Computed values

| compound | system | functional | remark | oxygen-17 quadrupolar coupling C_Q [MHz] |
|---|---|---|---|---|
| low-density amorphous InGaZnO$_4$ (5.53 g/cm³) | O atom (bonded to 1 In and 2 Ga; 3.18 Å from the defect) at interstitial H (charge +1; as a hydroxyl; nearest metals Zn at 2.3 Å, Ga at 2.5 Å, In at 2.6 Å, Zn at 2.8 Å and In at 2.9 Å) | LAK on r²SCAN geometries | such values missed their lab check; a learned potential made the glass | 5.28 |